Simulation summary

When the band of the skeletal bend at N bonded to two C and Hf (mixed with the skeletal bend at Hf bonded to three N and Si; the higher in wavenumber of 2 such; 2 modes per cell) at the reacting site after the step Si-H* + Hf(NEtMe)4 → Si-Hf(NEtMe)3* + HNEtMe on 2×1-reconstructed (100) face of silicon with one hydrogen atom chemisorbed on every dimer atom (in-plane cell area of 1.2 nm²) is calculated with r²SCAN+rVV10 (remark: the product may have lower forms), the intensity-weighted average harmonic wavenumber is 428 cm⁻¹ and the harmonic frequency with H replaced by D is 382 cm⁻¹. When the band of the bend of CH bonded to two C and Hf (the 2nd highest in wavenumber of 6 such; one mode per cell) at the reacting site after the step O-H* + O-Hf(C5H5)(NMe2)2* → (O)2Hf(C5H5)(NMe2)* + HNMe2 (earlier: HfCp(NMe2)3 binds at O-H and loses NMe2 as HNMe2) on a-SiO$_{2}$ (4.1 OH/nm²) (in-plane cell area of 1.5 nm²) is calculated with DFT (PBEsol) (remark: such values missed their lab check in r2SCAN+rVV10; one small patch, and a learned potential made the glass; the product may have lower forms), the ν̃_harm is 1231 cm⁻¹. We ran r2SCAN meta-GGA on C on O's site next to Y on Hf's site in monoclinic HfO2 (P21/c) (charge +3, at a 3-fold site of O, C1 symmetry, local vibrational mode: the highest of 2, mainly a stretch of O-C) (remark: its lab check passed, but had no case like this) and found that its ν$_{harm}$ is 1372 cm⁻¹, its harmonic LVM frequency (defect carbon as ¹³C instead of ¹²C) is 1336 cm⁻¹ and its harmonic LVM frequency with one ¹⁶O located 1.29 Å from the defect C replaced by ¹⁸O is 1354 cm⁻¹. We ran DFT (PBEsol) on the band of the O-Si stretch of SiH3 bonded to O (mixed with the antisymmetric deformation of SiH3 bonded to O; skeletal bend at Al bonded to six O; one mode per cell) at the reacting site after the step O-H* + SiH3(NSi2H6) → O-SiH3* + disilazane on hydroxylated α-Al2O3(0001), with 15.3 bridging OH per nm² (1.4 nm² cell) (remark: such values missed their lab check in r2SCAN+rVV10; the product may have lower forms) and found that its ν̃_harm is 928 cm⁻¹. We ran DFT (PBEsol) on the band of the umbrella of CH3 bonded to Si (2 modes per cell) at the reacting site after the step N-H* + SiMe3Cl → N-SiMe2Cl* + CH4 on β-phase Si$_{3}$N$_{4}$ (0001) surface with areal densities of 6.0 NH$_{2}$/nm² and 6.0 NH/nm² (in-plane cell area of 1.5 nm²) (remark: such values missed their lab check in r2SCAN+rVV10; the product may have lower forms) and found that its intensity-weighted average harmonic wavenumber is 1205 cm⁻¹.